Computed values

With r2SCAN+U, we obtain for delta-Mn<sub>2</sub>GeO<sub>4</sub> (at 300 K) a lattice thermal conductivity (a) of 7.3 W/(m K), a lattice thermal conductivity (b) of 6.5 W/(m K) and a lattice thermal conductivity (c) of 12 W/(m K).
Calculations on ZnGa<sub>3</sub>ON<sub>3</sub> (P1, no. 1) with r2SCAN + spin-orbit coupling yield a undoped Seebeck coefficient (best conducting, 900 K) of -638 μV/K, a undoped Seebeck coefficient (second, 900 K) of -679 μV/K and a undoped Seebeck coefficient (third, 900 K) of -950 μV/K.
Calculations on CuMg(SO4)2 (P21/c) with DFT-r2SCAN yield an isochoric specific heat at 298 K of 0.683 J/(g K).
With DFT-r2SCAN, we obtain for Sc<sub>2</sub>S<sub>3</sub> (Fddd, no. 70) a compliances at 0 K (S11) of 11.8 1/TPa, a compliances at 0 K (S22) of 9.07 1/TPa, a compliances at 0 K (S33) of 8.99 1/TPa, a compliances at 0 K (S12) of -2.50 1/TPa, a compliances at 0 K (S13) of -3.24 1/TPa and a compliances at 0 K (S23) of -0.90 1/TPa.
With DFT-r2SCAN, we obtain for NaSr<sub>3</sub>Be<sub>3</sub>(BO<sub>3</sub>)<sub>3</sub>F<sub>4</sub> (R3m, no. 160) (remark: signs depend on the cell's orientation) a second-harmonic coefficient (d22) of 1.18 pm/V, a second-harmonic coefficient (d33) of 0.45 pm/V and a second-harmonic coefficient (d31) of -0.02 pm/V.
Calculations on K<sub>2</sub>NaGaAs<sub>2</sub> (Ibam, no. 72) with r2SCAN+rVV10 yield an isochoric specific heat at 298 K of 0.448 J/(g K).
Calculations on Mg<sub>2</sub>Si<sub>2</sub>AsP<sub>3</sub> (C2, no. 5) with DFT-r2SCAN (remark: signs depend on the cell's orientation) yield an ions' part of the Pockels coefficient (r32) of -0.19 pm/V, an ions' part of the Pockels coefficient (r43) of -0.31 pm/V, an ions' part of the Pockels coefficient (r61) of 0.29 pm/V, an ions' part of the Pockels coefficient (r12) of 0.32 pm/V, an ions' part of the Pockels coefficient (r41) of -0.18 pm/V and an ions' part of the Pockels coefficient (r52) of -0.12 pm/V.
With r2SCAN+rVV10, we obtain for Fe<sub>2</sub>TaTe<sub>3</sub> (P2<sub>1</sub>/m, no. 11) (at 600 K) (remark: metallic, and in good metals electrons carry most of the heat; the lattice part leaves out scattering by electrons, so may be too high) a lattice thermal conductivity within one 100 nm grain (a) of 0.51 W/(m K), a lattice thermal conductivity within one 100 nm grain (b) of 1.5 W/(m K) and a lattice thermal conductivity within one 100 nm grain (c) of 0.85 W/(m K).
With DFT-r2SCAN, we obtain for Ba<sub>4</sub>Ru<sub>3</sub>O<sub>10</sub> (Cmce, no. 64) a mean on site force constant (Ba) of 88 N/m, a mean on site force constant (Ru) of 505 N/m and a mean on site force constant (O) of 160 N/m.
With DFT-r2SCAN, we obtain for SrCo<sub>2</sub>Al<sub>9</sub> (P6/mmm, no. 191) a mean on site force constant (Sr) of 43 N/m, a mean on site force constant (Co) of 232 N/m and a mean on site force constant (Al) of 127 N/m.
With r2SCAN + spin-orbit coupling, we obtain for electron transport in Ag<sub>3</sub>SiF<sub>7</sub> (Cm, no. 8) a Seebeck coefficient at 300 K (doping 1e+18 per cm³) of -430 μV/K, a Seebeck coefficient at 300 K (doping 1e+19 per cm³) of -238 μV/K and a Seebeck coefficient at 300 K (doping 1e+20 per cm³) of -82 μV/K.
Calculations on In<sub>3</sub>GaP<sub>4</sub> (P-43m, no. 215) (at 300 K) with DFT-r2SCAN yield a frequency below which heat is carried (50%) of 52 cm-1 and a frequency below which heat is carried (90%) of 94 cm-1.
Calculations on Rh<sub>6</sub>SnSb (Fm-3m, no. 225) with DFT-r2SCAN yield an electron phonon coupling lambda of 0.46, a three lowest branches share of lambda of 16 %, a superconducting temperature of 0.79 K, a superconducting temperature anisotropic of 2.8 K, a superconducting temperature by McMillan's formula of 0.88 K and a superconducting temperature by Allen and Dynes formula of 0.90 K.
Calculations on GeS<sub>2</sub> (Ibam, no. 72) (at 300 K) with r2SCAN+rVV10 yield a lattice thermal conductivity (a) of 0.85 W/(m K), a lattice thermal conductivity (b) of 1.1 W/(m K) and a lattice thermal conductivity (c) of 18 W/(m K).
With r2SCAN + spin-orbit coupling, we obtain for electron transport in NaP<sub>15</sub> (P-1, no. 2) a Seebeck coefficient at 900 K (doping 1e+18 per cm³) of -698 μV/K, a Seebeck coefficient at 900 K (doping 1e+19 per cm³) of -501 μV/K, a Seebeck coefficient at 900 K (doping 1e+20 per cm³) of -305 μV/K and a Seebeck coefficient at 900 K (doping 1e+21 per cm³) of -131 μV/K.
Calculations on Sn<sub>2</sub>SiS<sub>4</sub> (P2<sub>1</sub>/c, no. 14) with r2SCAN+rVV10 yield a rms displacement at 298 K (S, a) of 0.134 Å, a rms displacement at 298 K (S, b) of 0.136 Å and a rms displacement at 298 K (S, c) of 0.121 Å.